Simulation summary

DFT (LDA) gives hexagonal In2SSe in No. 186 a calculated E_gap of 0.3 eV.

BLYP gives orthorhombic Ge2Pt in No. 58 a DOS within ~0.2 eV of E_F of 0.378 states/eV per atom.

DFT-r2SCAN gives a (110) film of SnPbS2 (about 12 Å thick ({100} on the underlying cubic axes), with Mg for the outermost Pb) an EA of 3.0 eV.

DFT-PBEsol predicts that the (11-20) surface of TaSiC2 in P63mc (6.4 Å film) has a DOS within ~0.2 eV of E_F of 0.263 states/eV per atom.

DFT-PBEsol gives rhombohedral Pb5Sb in No. 155 a DOS within ~0.4 eV of E_F of 0.549 states/eV per atom.

WC predicts that Sb incorporated on the Se sublattice (next to 2 Mo and 1 W) in a sheet of MoSe4W (1 of 24 replaced) has a work function Φ of 5.3 eV.

RPBE gives a thin (100)-oriented layer of O2Ru (approx. thickness 11 Å, Se instead of the outermost O) a DOS within ~0.2 eV of E_F of 0.497 states/eV per atom.

DFT-PBEsol gives tetragonal Co3NV in No. 123 a cell volume per atom of 10 A^3/atom.

HSE06@PBE predicts that trigonal AlAsGa2P2 (11-20) in No. 156 (slab thickness = 7.8 Å) has a calculated smallest direct gap of 2.175 eV.

DFT-r2SCAN gives a neutral C-site vacancy (next to 1 Hf and 5 Ti) in monoclinic C3Hf2N3Ti4 in No. 8 (36-atom supercell) an average outward breathing displacement of the defect's nearest neighbours of 0.114 angstrom and a largest displacement magnitude among host-lattice atoms of 0.140 angstrom.

RPBE gives rhombohedral ClILi2 (11-20) in No. 166 (slab thickness = 8.0 Å) a calculated E_gap of 4.2 eV.

DFT-r2SCAN gives orthorhombic CrCs3F12V2 in No. 38 a magnetic moment of 0.4 μB per atom.